Calculated properties

Cs₂Pd₃Se₄ in Fmmm, no. 69 was studied in r2SCAN+rVV10, where its bulk modulus B_0 equals 26 GPa. Within r2SCAN, H₆Na₂Pt in Fm-3m, no. 225 is found to have a bulk modulus B_0 of 26 GPa. Within r2SCAN+rVV10, AgLaSe₃Sn in Cmcm, no. 63 is found to have an energy above hull (E_hull) of 126 meV/atom, an E_coh of 4.24 eV/atom, a ρ_calc of 6.33 g/cm^3 and a formation energy per atom including spin-orbit coupling of -1.070 eV/atom. Cs2WSCl5 in I4mm was studied in r2SCAN+U+rVV10, where its first-neighbor distance r(W–S) equals 2.15 Å, its first-neighbor distance r(W–Cl) equals 2.41 Å and its first-neighbor distance r(Cs–Cl) equals 3.58 Å. Within r2SCAN, HfPdRhZn in I-4m2, no. 119 is found to have a first-neighbor distance r(Hf–Pd) of 2.74 Å, a first-neighbor distance r(Hf–Rh) of 2.74 Å and a first-neighbor distance r(Rh–Zn) of 2.74 Å. LaRh₂Sb₂ in P4/nmm, no. 129 was studied in r2SCAN, where its ρ_calc equals 8.96 g/cm^3. Al₃SiTi₁₂ in Pmmm, no. 47 was studied in r2SCAN, where its magnetization equals 0.047 T and its spin polarisation at the Fermi level equals 7 %. AsCa₃P in P2₁/c, no. 14 was studied in r2SCAN+rVV10, where its average electron effective mass equals 0.70 m0.